Calculated properties

Formula & Space group & System & Theory & Average distance d$_{avg}$ from Ta to the 12 nearest atoms [Å] \\
\hline
orthorhombic Pt$_2$Co$_2$Ru$_2$NbTa & No. 47 & 1 + 1 superlattice & r²SCAN & 2.704 \\